low-cristobalite SiO2 (101) facet terminated by single silanols at 4.9/nm², C atom (bonded to H and 2 C; one of 4 alike) of intact adsorbed ScCp3, 0.61 nm⁻² coverage
functional: r²SCAN+rVV10
remark: partly dissociated, with a bond stretched by over 18%
d(C–H): 1.08 Å
min. C-C bond distance: 1.39 Å
longest C–C bond length: 1.42 Å
z coordinate relative to the highest non-hydrogen atom of the slab without adsorbate: 2.6 Å

Si(100)-(2×1), with one F on each dimer atom, C atom (in C5H13AlO; bonded to H, O and 2 C) of reacted AlMe2(OiPr) (turned into C5H13AlFO (with F from the slab, on Si)), coverage 0.85 per nm²
functional: r²SCAN+rVV10
remark: other products may be lower
d(C–H): 1.09 Å
d(C–O): 1.49 Å
r(C-C): 1.51 Å
z coordinate relative to the highest non-hydrogen atom of the slab without adsorbate: 1.5 Å